Q: What does r2SCAN give for pyrite-type MgSe2?
A: The hydrogenic donor ionization energy ED is 111.6 meV, the effective donor Bohr radius aD is 6.5 Å and the static permittivity εs in the screened Coulomb potential of a point charge is 10.0.

Q: What does r2SCAN+rVV10 give for Ca3 Ge1 S1 Se3 [I-4, tetragonal]?
A: The hydrogenic donor ionization energy ED is 39.9 meV, the effective donor Bohr radius aD is 12.4 Å and the static permittivity εs in the screened Coulomb potential of a point charge is 14.4.

Task: estimate the r2SCAN result for Al1 Ca2 Ga1 O5 [Ima2, orthorhombic].
Answer: hydrogenic donor ionization energy ED 60.84 meV, effective donor Bohr radius aD 9.8 Å and static permittivity εs in the screened Coulomb potential of a point charge 12.1

Q: What does r2SCAN+rVV10 give for chalcopyrite copper gallium telluride?
A: The hydrogenic donor ionization energy ED is 6.1 meV, the effective donor Bohr radius aD is 88.8 Å and the static permittivity εs in the screened Coulomb potential of a point charge is 13.3.

Q: What does r2SCAN give for MgSe [P63/mmc]?
A: The hydrogenic donor ionization energy ED is 43.4 meV, the effective donor Bohr radius aD is 13.7 Å and the static permittivity εs in the screened Coulomb potential of a point charge is 12.3.

Task: estimate the r2SCAN result for zinc-blende GaN [F-43m].
Answer: hydrogenic donor ionization energy ED 26.2 meV, effective donor Bohr radius aD 27.6 Å and static permittivity εs in the screened Coulomb potential of a point charge 9.9

Task: estimate the r2SCAN result for Cu2InGaS4 [I-42m].
Answer: hydrogenic donor ionization energy ED 16.3 meV, effective donor Bohr radius aD 41.2 Å and static permittivity εs in the screened Coulomb potential of a point charge 10.7

Q: What does r2SCAN+rVV10 give for HgZn4TeSe4 [Imm2]?
A: The hydrogenic donor ionization energy ED is 9.3 meV, the effective donor Bohr radius aD is 64.6 Å and the static permittivity εs in the screened Coulomb potential of a point charge is 12.0.